aqueous cleavage of the Si-Ge bond of Si(OH)-Ge at a corner of a ten-atom cage cut from silicon and capped with H, as on a (111) face, with Si elsewhere (a cluster model of SiGe) by water, 3 further explicit waters, in pure water, direct path with no adduct by LC-ωPBE-D3(BJ)/SMD//B3LYP-D4 (remark: this method missed its lab check; ωB97M-V's barriers for Ge and SiGe are far above those from measured etch rates) -> Gibbs energy barrier at 25 °C (largest rise from the reactants or any minimum reached first) 90.3 kJ/mol, log10 of the Eyring rate per bond in s⁻¹ (25 °C, in pure water) -3.0
the aqueous cleavage of the Si-N bond of SiF3-NHSi(NH2)3 (a cluster model of silicon nitride) by water (helped by H3PO4), 3 further explicit waters, etchant at 1 mol/L, an alternative to the lowest path found, associative path by r²SCAN-D4/SMD//B3LYP-D4 (remark: this method missed its lab check; ωB97M-V's Si-N barriers are far below those from measured etch rates) -> Gibbs energy barrier at 25 °C (largest rise from the reactants or any minimum reached first) 19.7 kJ/mol
the aqueous cleavage of the Si-Si bond of Si(SiH3)F2-SiH3 (a cluster model of silicon) by water, 2 further explicit waters, in pure water, associative path by ωB97M-V/C-PCM//B3LYP-D4 (remark: this method missed its lab check) -> Gibbs energy barrier at 25 °C (largest rise from the reactants or any minimum reached first) 104.5 kJ/mol, log10 of the Eyring rate per bond in s⁻¹ (25 °C, in pure water) -5.5
aqueous cleavage of the Si-Sb bond of SiF3-SbH2 (a cluster model of antimony-doped silicon) by HF, 3 further explicit waters, etchant at 1 mol/L, an alternative to the lowest path found, associative path by r²SCAN-D4/SMD//B3LYP-D4 (remark: this method missed its lab check) -> Gibbs energy barrier at 25 °C (largest rise from the reactants or any minimum reached first) 55.6 kJ/mol
oxidative attack by H2O2 on the Si–H bond of SiF3-H in water, 3 further explicit waters, etchant at 1 mol/L, multistep oxidation by r²SCAN-D4/SMD//B3LYP-D4 (remark: this method missed its lab check) -> Gibbs energy barrier at 25 °C (largest rise from the reactants or any minimum reached first) 23.3 kJ/mol, log10 of the Eyring rate per bond in s⁻¹ (25 °C, 1 mol/L of etchant) 8.7
Si–Si bond cleavage by water in the Si cluster model Si(OH)3-SiH(SiH3)2 in the aqueous phase, 3 further explicit waters, in pure water, associative path by r²SCAN-D4/SMD//B3LYP-D4 (remark: this method missed its lab check) -> Gibbs energy barrier at 25 °C (largest rise from the reactants or any minimum reached first) 74.2 kJ/mol, log10 of the Eyring rate per bond in s⁻¹ (25 °C, in pure water) -0.2
the aqueous cleavage of the Si-Ge bond of Si(GeH3)(OH)2-GeH3 (a cluster model of SiGe) by OH⁻, 1 further explicit water, etchant at 1 mol/L, associative path by r²SCAN-D4/SMD//B3LYP-D4 (remark: this method missed its lab check; with so few waters the barrier may be far off; ωB97M-V's barriers for Ge and SiGe are far above those from measured etch rates) -> Gibbs energy barrier at 25 °C (largest rise from the reactants or any minimum reached first) 54.9 kJ/mol, log10 of the Eyring rate per bond in s⁻¹ (25 °C, 1 mol/L of etchant) 3.2
aqueous Si-O scission with HF as the etching species (SiF3-OSi(OH)3 cluster for SiO2), 4 further explicit waters, etchant at 1 mol/L, associative path by LC-ωPBE-D3(BJ)/SMD//B3LYP-D4 (remark: this method missed its lab check) -> Gibbs energy barrier at 25 °C (largest rise from the reactants or any minimum reached first) 28.0 kJ/mol, log10 of the Eyring rate per bond in s⁻¹ (25 °C, 1 mol/L of etchant) 7.9
the aqueous cleavage of the Si-Si bond of SiH(OH)-Si on an edge of a ten-atom cage cut from silicon and capped with H, as on a (100) face (a cluster model of silicon) by water (helped by NH3), 3 further explicit waters, etchant at 1 mol/L, an alternative to the lowest path found, associative path by LC-ωPBE-D3(BJ)/SMD//B3LYP-D4 (remark: this method missed its lab check; the vibrations don't confirm a saddle) -> Gibbs energy barrier at 25 °C (largest rise from the reactants or any minimum reached first) 56.0 kJ/mol
breaking of the Ge-O bond in a cluster model of SiGe oxide, Ge(OH)F2-OSiH3, on reaction with H3PO4 in the aqueous phase, 3 further explicit waters, etchant at 1 mol/L, associative path by PBE0-D3(BJ)/SMD//B3LYP-D4 (remark: this method missed its lab check) -> Gibbs energy barrier at 25 °C (largest rise from the reactants or any minimum reached first, even off the path) 33.3 kJ/mol, log10 of the Eyring rate per bond in s⁻¹ (25 °C, 1 mol/L of etchant) 7.0
the aqueous oxidation of the Ge-Ge bond of GeH(GeH3)(OH)-GeH3 (a cluster model of germanium) by H2O2 with NH3, 3 further explicit waters, etchant at 1 mol/L, its parts already together, an alternative to the lowest path found, multistep oxidation by PBE0-D3(BJ)/SMD//B3LYP-D4 (remark: this method missed its lab check; ωB97M-V's barriers for Ge and SiGe are far above those from measured etch rates) -> Gibbs energy barrier at 25 °C (largest rise from the reactants or any minimum reached first) 99.2 kJ/mol
hydrolytic cleavage of the silicon–germanium bond of the SiGe model compound Si(OH)3-GeH3 facilitated by aqueous NH3, 3 further explicit waters, etchant at 1 mol/L, associative path by r²SCAN-D4/SMD//B3LYP-D4 (remark: this method missed its lab check; ωB97M-V's barriers for Ge and SiGe are far above those from measured etch rates) -> Gibbs energy barrier at 25 °C (largest rise from the reactants or any minimum reached first) 57.0 kJ/mol, log10 of the Eyring rate per bond in s⁻¹ (25 °C, 1 mol/L of etchant) 2.8
Si(NH2)2–NH linkage (Si–N) in the cyclic silicon nitride cluster Si(NH2)2NH(SiH2NH)3 cleaved by HF together with H3O⁺ in aqueous solution, 3 further explicit waters, etchant at 1 mol/L, its parts already together, an alternative to the lowest path found, associative path by LC-ωPBE-D3(BJ)/SMD//B3LYP-D4 (remark: this method missed its lab check; the vibrations don't confirm a saddle; ωB97M-V's Si-N barriers are far below those from measured etch rates) -> Gibbs energy barrier at 25 °C (largest rise from the reactants or any minimum reached first) 60.0 kJ/mol
the aqueous cleavage of the Si-Sb bond of SiH2(OH)-SbH2 (a cluster model of antimony-doped silicon) by OH⁻ with N(CH3)4⁺, 3 further explicit waters, etchant at 1 mol/L, its parts already together, direct path with no adduct by ωB97M-V/C-PCM//B3LYP-D4 (remark: this method missed its lab check) -> Gibbs energy barrier at 25 °C (largest rise from the reactants or any minimum reached first) 45.9 kJ/mol, log10 of the Eyring rate per bond in s⁻¹ (25 °C, 1 mol/L of preassociated etchant) 4.8
aqueous scission of the aluminum–oxygen bond in AlCl2(H2O)-OAl(OH)2(H2O) (a molecular model for Al2O3) by HF in the presence of H3O⁺, 3 further explicit waters, etchant at 1 mol/L, its parts already together, a path on which the metal first binds the new group by ωB97M-V/C-PCM//B3LYP-D4 (remark: this method missed its lab check; the metal has fewer neighbors than in many solids, so may react far more easily than its film; the metal may hold too few waters; ωB97M-V's barriers on metals are below measured ones; forms with a further bridge, which can be much lower, were left out) -> Gibbs energy barrier at 25 °C (largest rise from the reactants or any minimum reached first) 49.3 kJ/mol, log10 of the Eyring rate per bond in s⁻¹ (25 °C, 1 mol/L of preassociated etchant) 4.2
Si–Si bond cleavage by water in the Si cluster model Si(SiH3)(OH)2-SiH3 in the aqueous phase, 4 further explicit waters, in pure water, direct path with no adduct by r²SCAN-D4/SMD//B3LYP-D4 (remark: this method missed its lab check) -> Gibbs energy barrier at 25 °C (largest rise from the reactants or any minimum reached first) 78.9 kJ/mol, log10 of the Eyring rate per bond in s⁻¹ (25 °C, in pure water) -1.0